Simulation summary

Compound, Space group, System, Theory, Cell volume per atom [Å^3/atom]
Nb₆As₅P, C2, +3% biaxial strain parallel to (001), PBE, 18